First-principles data

| formula | space group | method | density of states within about 0.4 eV of the Fermi level [states/eV per atom] |
|---|---|---|---|
| MoNi5 | F-43m | vdW-DF3-opt1 | 0.994 |
| Mg2Pd3Sn3 | P63/mcm | WC | 0.334 |